DFT results

HSE06 gives VHf2NbC4 (Cmmm, #65) a volume of 11.2 Å³ per atom.
HSE06 predicts that gallium bismide (P4/nmm, #129) has a calculated band gap of 0.00 eV.
PET-OMAD-S (machine-learned potential) predicts that Ga5P4Sb (Cm) has a formation energy of -0.32 eV per atom.
HISS gives YNi3Au2 (P6/mmm, #191) a calculated band gap of 0.00 eV.
MACE-MPA-0 (machine-learned potential) gives Mo3Ni (Pm-3n, #223) a formation energy of 0.02 eV per atom.
PBEsol gives GaTaO4 (Cmmm) (+1% uniaxial strain along [100]) an energy relative to the unstrained cell of 1.669 meV/atom and a uniaxial stress, positive in tension of 5.275 GPa.
r²SCAN+rVV10 gives SnNiSb (F-43m, #216) a formation energy of -0.07 eV per atom.
PBEsol predicts that BaTiN2 (P4/nmm, #129) (remark: without LO-TO splitting) has a highest zone-center phonon of 786 cm⁻¹.
vdW-DF-cx predicts that TaRu3Si2 (P4/mmm) has a density of states within about 0.4 eV of the Fermi level of 0.514 states/eV per atom.
HSE06 predicts that PbGe3Se2Te2 (Cm) has a formation energy of -0.20 eV per atom.
PBEsol predicts that Ba3Ca3SeS5 (Cm) has a formation energy of -2.12 eV per atom.
PBEsol+U predicts that SrIrO6I (P312) has an electron effective mass of 1.28 electron masses.
HSE06 predicts that Na4InI5 (Immm, #71) has a density of 3.843 g/cm³, a mean distance to the nearest neighbour of 3.248 Å, a lattice constant a of 4.635 Å, a lattice constant b of 6.681 Å, a lattice constant c of 23.48 Å and a mean distance from the In site to its 6 nearest neighbours of 3.427 Å.
r²SCAN+rVV10 gives Ca4CdTe5 (I4/mmm, #139) a formation energy of -1.60 eV per atom.
PBEsol gives Fe2ZnGaAl2 (Amm2, #38) (remark: doubtful: the average over energy may be far from the value at the Fermi level itself, and can even change the other way) a density of states within about 0.4 eV of the Fermi level of 0.746 states/eV per atom.
LDA predicts that Mg4IrPtAl2 (P-6m2, #187) has a density of states within about 0.2 eV of the Fermi level of 0.434 states/eV per atom.
HSE06 predicts that La3CAs (Pm-3m) (on the lattice of La3CSb) has a density of states within about 0.2 eV of the Fermi level of 0.605 states/eV per atom.
LDA predicts that NbIrP (P-62m, #189) has a volume of 14.0 Å³ per atom.
PET-OMat-S (machine-learned potential) predicts that Ta3Ti2CN4 (P-6m2, #187) has a volume of 10.7 Å³ per atom.
WC gives CMo2 (P-3m1, #164) (+1.5% equibiaxial strain in (10-10), other strain components zero) a density of states within about 0.2 eV of the Fermi level of 0.505 states/eV per atom, a mean Fermi velocity of 6.057 10⁵ m/s, an energy relative to the unstrained cell of 11.88 meV/atom and a mean in-plane stress, positive in tension of 9.690 GPa.
vdW-DF3-opt1 predicts that PbCd4SeTe4 (R3m, #160) has a calculated smallest direct gap of 0.418 eV.
PET-MAD-S 1.6+D3(BJ) (machine-learned potential) gives sulfur(IV) oxide (P212121, #19) (strained +1.5% in shear between [001] and [010]) an energy relative to the unstrained cell of 0.135 meV/atom and a shear stress of 0.150 GPa.
MACE-MPA-0 (machine-learned potential) predicts that YNaSTe (Cmmm, #65) has a shear modulus (Hill average) of 27.91 GPa, a Young's modulus (Hill average) of 69.65 GPa, a highest zone-centre vibration of the computed cell of 264.9 cm⁻¹, a Poisson's ratio (Hill average) of 0.248, a longitudinal speed of sound in a polycrystal of 4.444 km/s and a transverse speed of sound in a polycrystal of 2.573 km/s.
r2SCAN gives VMn2 (I4/mmm) a lattice constant a of 2.824 Å, a lattice constant c of 8.483 Å, a density of 7.897 g/cm³ and a mean distance to the nearest neighbour of 2.440 Å.
r²SCANh predicts that CsAuZnTe2 (Cmme, #67) has a calculated smallest direct gap of 2.758 eV.
PBEsol gives GeSn2Te3 (P-3m1, #164) a lattice constant a of 4.347 Å, a lattice constant c of 10.71 Å, a density of 6.562 g/cm³ and a mean distance to the nearest neighbour of 3.057 Å.
PBEsol predicts that Na2CuAsS4 (I-42m, #121) has a formation energy of -0.50 eV per atom.
HSE12 gives Pt2Mo-type VNi2 (Immm, #71) a calculated band gap of 0.00 eV.
PET-MAD-S 1.6 (machine-learned potential) predicts that MgCd5S4Te2 (P1, #1) has a formation energy of -0.85 eV per atom.
PET-OMAD-S (machine-learned potential) gives In3GaNP2As (Pm) a formation energy of -0.13 eV per atom.
LDA gives In3Al2P3N2 (R3m) (remark: doubtful: it includes the strain energy of another functional's geometry) a formation energy of -0.32 eV per atom.
PBEsol predicts that Fe2Pt2Al (C2/m, #12) (remark: without LO-TO splitting) has a highest zone-center phonon of 323 cm⁻¹.